Simulation summary

r²SCAN gives Na in Im-3m a bulk modulus of 8 GPa. Experimentally, it has a bulk modulus of 6.8 GPa (isothermal).
GGA-PBEsol predicts that zinc blende indium phosphide in #216 (biaxially strained by +1.5% in the (111) plane) has a bulk modulus of 61 GPa. As measured, unstrained InP (F-43m) has a bulk modulus of 72.47 GPa.
GGA-PBEsol predicts that CSi3 in #160 has a bulk modulus of 109 GPa.
GGA-PBEsol gives NaCl-type barium telluride (at p = 1 GPa) a bulk modulus of 37 GPa. In the lab, BaTe (Fm-3m) at ambient pressure shows a bulk modulus of 34.1 GPa (298 K, isothermal).
PET-OMAD-S (machine-learned potential) predicts that barium hexaboride (BaB6) in #221 has a bulk modulus of 148 GPa.
PET-OMat-S (machine-learned potential) predicts that AgRhRu2 in #156 has a bulk modulus of 197 GPa.
GGA-PBEsol predicts that niobium diarsenide (NbAs2) in #12 has a bulk modulus of 139 GPa.
GGA-PBEsol gives cubic zinc sulphide a bulk modulus of 79 GPa. Experiment gives it a bulk modulus of 77.1 GPa (sphalerite, 298 K, adiabatic).